Compound	Case	Method	Average anion displacement during polarization switching, measured against the cations [Å]	Effective charge per anion over the polarization reversal path [e]
polar o-Hf₀.₂₅Zr₀.₇₅O₂ with 3.12% of the cations replaced by Si	stress-free, one quasi-random Zr24Hf7SiO64 cell, uniform polarization reversal through the tetragonal structure	r2SCAN+rVV10	0.515	-1.95
polar Pca2₁ phase of Hf₀.₅Zr₀.₅O₂ with 3.12 cat.% Ba and compensating vacancies on 1.56% of O sites	(111) film at -1% biaxial strain, one quasi-random Zr16Hf15BaO63 cell, uniform polarization reversal with oxygen crossing the cation planes, through Pbcm	r2SCAN+rVV10	0.651	-2.04